Computed values

compound, symmetry, case, functional, result
monoclinic LaNb2O6, C2/m, -, r2SCAN meta-GGA, "surface energy of the most stable facet and termination 0.57 J m⁻²; Φ (lowest-energy face, lowest-energy termination) 3.51 eV"
rhombohedral Ca3TeO6, R-3, -, r2SCAN+rVV10, calculated density 4.11 g/cc; energy relative to competing phases 8 meV/atom; cohesive energy per atom 5.30 eV/atom
orthorhombic MgSc6C2O6, Fmmm, -, r2SCAN meta-GGA, compression modulus 161 GPa
ZnGa4As4Te, P-3m1, -, r2SCAN+rVV10, V/N 24 Å³ per atom
Mo5O12, R-3c, -, r2SCAN+U, calculated density 3.47 g/cc; energy relative to competing phases 4 meV/atom
orthorhombic SrSc3HfInCON, Cmcm, -, r2SCAN meta-GGA, E_form -1.5 eV/atom
Ho2ScHfB8, P6/mmm, (10-12) surface, GGA-PBEsol, surface energy γ 2.9 J m⁻²
Mg7Hg24RhSe32, P-43m, -, r2SCAN+rVV10, magnetization M 0.0 Bohr magnetons per atom